Formula; Space group; Functional; Fermi-level density of states [per eV per atom]
Ga6GeMg2; Immm, orthorhombic; r2SCAN; 0.33
Dy5Ni2Sb; I4/mcm, tetragonal; r2SCAN; 0.76
Ca2GaIr4P3; P-4m2, tetragonal; r2SCAN; 0.27
AsCo2P; P21/m, monoclinic; r2SCAN; 0.31
Au3Fe2Pd4; C2/m, monoclinic; r2SCAN; 0.65
CuHfMgRh; F-43m, cubic; r2SCAN; 0.62
Bi2In2PSr2; C2/m, monoclinic; r2SCAN+rVV10; 0.27
Bi2Ca3Pd4; C2/m, monoclinic; r2SCAN; 0.26